{"compound": "diamond cubic silicon", "system": "As(Si)–F(i) center, charge +1, spin 1/2, about Cs symmetry, nucleus: Si with 4 Si at 2.32 to 2.35 Å, 2.32 Å from the atom with the most spin, mean of 2 alike", "method": "DD-PBE0 on HSE06 geometries", "remark": "this charge is never the stable one; probably depends on the cell's size; the isotropic part lacks core polarization", "isotropic part of the ²⁹Si hyperfine tensor [MHz]": -32.4, "anisotropic ²⁹Si hyperfine constant b (A∥ = a + 2b) [MHz]": -2.28}
{"compound": "a-Si3N4 with an areal density of 4.3 per nm² for NH2 and 4.3 per nm² for NH", "system": "reaction Ru(chd)(CO)3 → Ru(chd)(CO)2* + CO (Ru(chd)(CO)3 = tricarbonyl(1,3-cyclohexadiene)ruthenium) at a full inhibitor layer of acetylacetone (enol) (bound by Hacac + NH2* → C5H7O2* + NH3; 3.4 per nm²), surface cell area 1.16 nm², p = 10 Pa", "method": "transition-state theory on optB88-vdW//r2SCAN+rVV10", "remark": "not checked against measurements; from a constrained structure, not a true saddle; its edge-sharing tetrahedra may be unusually reactive; one patch of a glass that a learned potential made; the final products' energy is unknown; the slab has a lower form; with estimated vibrations", "log10 of the net rate per site in s⁻¹ at 150 °C, ignoring competing reactions": -59.0, "log10 of the net rate per site in s⁻¹ at 250 °C, ignoring competing reactions": -47.9, "log10 of the net rate per site in s⁻¹ at 350 °C, ignoring competing reactions": -40.3}
{"compound": "the gas-phase dissociative electron attachment e⁻ + MoO(NMe2)2 → Mo(NMe2)2 + O⁻", "method": "PBE0-D3(BJ)//ωB97X-D3(BJ)", "remark": "not checked against measurements", "thermochemical threshold at 0 K [eV]": 5.05}
{"compound": "non-crystalline In–Ga–Zn oxide with [In]:[Ga]:[Zn] = 4:2:3", "system": "In atom (bonded to 5 O; 2.78 Å from the defect) at interstitial H (charge -1; as a hydroxyl; nearest metals In at 2.3 Å, In at 2.5 Å, Zn at 2.5 Å, In at 2.6 Å and In at 2.8 Å)", "method": "LAK on r2SCAN geometries", "remark": "such values missed their lab check, which had only other elements; a learned potential made the glass; metals trap two of the electrons, and in HSE06 such forms are almost never as stable as charge +1", "¹¹⁵In C_Q [MHz]": 339}
{"compound": "PtAl2 (platinum dialuminide)", "space_group": "Fm-3m, no. 225", "system": "fluorite phase, (001)[100] shear deformation with the remaining strain components free to relax", "method": "r²SCAN", "remark": "past the first instability in r2SCAN", "lowest phonon frequency on a small supercell's q-grid at shear strain γ = 9.6% (zone-center acoustic modes omitted, negative for an unstable mode) [THz]": -1.17}
{"compound": "amorphous In–Ga mixed oxide, In:Ga = 1:1 in at.%", "method": "r²SCAN", "remark": "a learned potential made the glass; not checked against measurements", "average effective mass of electrons [m₀]": 0.237}
{"compound": "F* on Al/Ir-terminated IrAl(110)", "method": "rev-vdW-DF2", "remark": "this method missed its lab check on binding energies", "adsorption free energy in the harmonic approximation at 200 °C and 10 Pa [eV]": -3.55, "adsorption free energy in the harmonic approximation at 300 °C and 10 Pa [eV]": -3.35, "adsorption free energy in the harmonic approximation at 400 °C and 10 Pa [eV]": -3.15}
{"compound": "a Si dangling bond (backed by two O and one Si) near the interface of SiO2 on Si(001) (model 2)", "system": "0.9 Å into the amorphous SiO2 from interface 1, total charge -1, reaction: Si-H + H in a bond of the channel → bare Si + H2", "method": "r²SCAN", "remark": "one path at one site in one model; the bonds that change differ from those named; an end point may not be fully relaxed; only H's modes are counted; the same calculation in HSE06 missed its lab check", "zero-point vibrational energy (ZPVE) correction to the forward barrier height, with H [eV]": -0.107, "change in forward barrier height due to zero-point energy, deuterated [eV]": -0.076, "zero-point vibrational energy correction to the reverse activation barrier, ordinary hydrogen (¹H) [eV]": -0.088, "ΔZPE of the reverse barrier with deuterium [eV]": -0.062, "zero-point vibrational energy (ZPVE) correction to the energy of reaction, with H [eV]": -0.019, "reaction ZPE change, products minus reactants, with D [eV]": -0.014}
{"compound": "clean α-Al2O3(0001) surface", "system": "band of the Hf-Cl stretch of Cl bonded to Hf (one mode per cell) at the reacting site after the step HfCl4 → HfCl3* + Cl*, lateral cell size 1.4 nm²", "method": "GGA-PBEsol", "remark": "not checked against measurements; the product may have lower forms; less sure, as it couples to atoms that were held; rough, from few k-points", "IR intensity per cell summed over both in-plane directions [km/mol]": 80}
{"compound": "isolated neutral Fe–Bi diatomic system", "system": "lowest-energy state found, μ > 0 for Bi(δ+) polarity", "method": "scalar-relativistic r2SCAN", "dipole moment at R = 1.4 Å [D]": 0.49, "dipole moment at R = 1.5 Å [D]": 0.10, "dipole moment at R = 1.6 Å [D]": -0.67, "dipole moment at R = 1.8 Å [D]": -1.07, "dipole moment at R = 2 Å [D]": -2.17, "dipole moment at R = 2.2 Å [D]": -2.47}
{"compound": "reaction InH3(OH2)(g) + e⁻ → InH3⁻(g) + H2O(g)", "method": "CCSD(T)//ωB97X-D3(BJ)", "remark": "not checked against measurements", "thermochemical threshold at 0 K [eV]": -0.13}
{"compound": "amorphous InGaZnO4 (a-InGaZnO4)", "system": "In atom (bonded to 5 O at 2.08 to 2.29 Å), pristine, quenched model 1", "method": "HSE06 on r2SCAN geometries", "remark": "such values missed their lab check, which had only other elements; a learned potential made the glass", "¹¹⁵In C_Q [MHz]": 279}
{"compound": "InAs (indium arsenide)", "space_group": "F-43m, no. 216", "system": "Tl_In at the (111) intrinsic stacking fault, charge state 0", "method": "r2SCAN (VASP)", "ΔV_rel at a site remote from the fault plane [Å3]": 3.3}
{"compound": "the gas-phase dissociation SiCl(OMe)3 → Si(OMe)3 + Cl", "method": "B2GP-PLYP-D3(BJ)//ωB97X-D3(BJ)", "remark": "not checked against measurements", "bond dissociation energy D_0 [eV]": 5.11}
{"compound": "amorphous In2O3 (a-In2O3)", "system": "In atom (bonded to 6 O; 3.82 Å from the defect) at an O vacancy holding one H (charge +1; as H on metal; the missing O was bonded to 3 In; nearest metals In at 2.1 Å, In at 2.3 Å, In at 3.1 Å, In at 3.7 Å and In at 3.9 Å)", "method": "LAK on r2SCAN geometries", "remark": "such values missed their lab check, which had only other elements; a learned potential made the glass; includes a lasting rearrangement of the glass", "¹¹⁵In C_Q [MHz]": -165}
{"compound": "bare (111)-oriented iridium surface", "system": "ordered monolayer of the phosphonic acid C12H27O3P (R-PO(OH)2 → RPO3H* + ½ H2, R = dodecyl), areal density 3.93 nm⁻², 1-molecule supercell", "method": "optB88-vdW on rev-vdW-DF2 geometries", "remark": "not checked against measurements; noisy by about 0.05 eV", "surface work function prior to functionalisation [eV]": 5.77}
{"compound": "OH-terminated m-ZrO2(-111) (4.5 bridging OH nm⁻²)", "system": "Si atom (in C3H9Si; bonded to 3 C, and to O of the surface) of reacted SiMe3Cl (split into C3H9Si (on O) and Cl (on Zr)), areal coverage of 0.75 per square nanometer", "method": "r2SCAN ΔSCF on r2SCAN+rVV10 geometries", "remark": "its lab check passed, but had no case like this; other products may be lower", "Si 2p3/2 binding energy (referenced to the vacuum level of the adsorbate-free surface, calibrated to one measured line) [eV]": 106.00}
{"compound": "gaseous CoCl3⁺", "system": "quartet, rearranged, cation of: cobalt trichloride", "method": "ωB97X-D3(BJ)", "net atomic charge of cobalt in the Hirshfeld scheme [e]": 0.60, "least positive Hirshfeld charge at a single Cl center [e]": -0.10, "max. Hirshfeld charge on one Cl atom [e]": 0.25, "unpaired spin population on cobalt from Hirshfeld analysis": 2.72, "lowest Hirshfeld spin population among the chlorine atoms": 0.03, "maximum Hirshfeld net spin (α − β) at any one chlorine centre": 0.21}
{"compound": "an interstitial O2 molecule in amorphous In-Zn oxide (In:Zn = 1:5)", "system": "Fermi level at the conduction band minimum, against O2 gas", "method": "r²SCAN", "remark": "a learned potential made the glass; not checked against measurements, and a related check on crystals missed; without dispersion; the sites that gave a value needn't be typical", "standard deviation of the energy of formation at charge 0 across sites neighbouring voids [eV]": 0.33}
{"compound": "[Ce(NH2OH)(H2O)7]³⁺(aq)", "system": "dodecahedral, doublet, ligand bound by 1 O on N, protonated at amine N; ligand, in any protonation state: hydroxylamine", "method": "B3LYP-D4/C-PCM with 12 explicit outer waters", "mean bond length from Ce to the ligand's O on N [Å]": 2.424, "mean Ce–O(water) bond distance [angstrom]": 2.597, "number of solute–H···OH₂ hydrogen bonds to the outer waters": 14, "hydrogen-bond number NHB (donor: outer waters, acceptor: solute)": 4}
{"compound": "hydroxylated m-HfO2(-111) (2.3 terminal OH and 2.3 μ-OH per nm²)", "system": "band of the symmetric C-H stretch of CH3 bonded to Si (the higher in wavenumber of 2 such; one mode per cell) at the reacting site after the step O-H* + SiMe2(NMe2)2 → O-SiMe2(NMe2)* + HNMe2, lateral cell size 1.3 nm²", "method": "GGA-PBEsol", "remark": "the product may have lower forms", "average length of the stretching bonds [angstrom]": 1.104}
{"compound": "the aqueous cleavage of the Si-N bond of Si(CH3)(NH2)2-NHSiH3 (a cluster model of SiCN) by HF", "system": "3 further explicit waters, etchant at 1 mol/L, associative path", "method": "ωB97M-V/C-PCM//B3LYP-D4", "remark": "this method missed its lab check; the change with temperature is unreliable; probably overstates the barrier, as another protonated group would leave first; ωB97M-V's Si-N barriers are far below those from measured etch rates", "log10 of the Eyring rate constant per bond (s⁻¹) at 80 °C and 1 M etchant": 2.3}
{"compound": "amorphous SiO2 with 4.1 OH/nm²", "system": "bis(ethylcyclopentadienyl)ruthenium adsorbed on a full inhibitor layer of pivalic acid (bound by tBuCOOH + OH* → C5H9O2* + H2O; 2.8 per nm²), less one molecule per cell,, lateral cell area: 1.45 nm²", "method": "transition-state theory on optB88-vdW//r2SCAN+rVV10", "remark": "not checked against measurements; one patch of a glass that a learned potential made; the slab has a lower form; with estimated vibrations", "Arrhenius activation energy of molecular desorption at 250 °C [eV]": 1.17, "150 °C rate constant for desorption as the intact molecule, as log10(k/s⁻¹)": 4.2, "250 °C rate constant for desorption as the intact molecule, as log10(k/s⁻¹)": 6.9, "350 °C rate constant for desorption as the intact molecule, as log10(k/s⁻¹)": 8.7}
{"compound": "non-crystalline In–Ga–Zn oxide with [In]:[Ga]:[Zn] = 4:1:1", "system": "Zn atom (neighbours O at 1.87, 1.95, 1.96 and 2.09 Å; nearest metal In at 2.94 Å), pristine, quenched model 4", "method": "r²SCAN", "remark": "not checked against measurements; a learned potential made the glass", "Zn 1s BE shift (initial state only) vs. mean Zn BE of the defect-free film [eV]": 0.36}